Computed values

formula	space group	theory	remark	ΔHf [eV/atom]
ZrTiGe2	Amm2	MS2	doubtful: it includes the strain energy of another functional's geometry	-0.61
Hf1 S1 Te1	C2/m	r2SCAN+D3(BJ)	-	-1.41
V2CP MAX phase	-	WC	doubtful: it includes the strain energy of another functional's geometry	-0.77
Al4 Sr1	I4/mmm	DFT-PBEsol	-	-0.22